According to HISS, Pd5Pt4Ge4(101) surface (No. 87) (11.1 Å thick layer) has an electron work function of 5.06 eV.